Simulation summary

1. monoclinic MgBe2SeS2 (Cc): PBE0-1/3+SOC computed minimum direct band gap 5.190 eV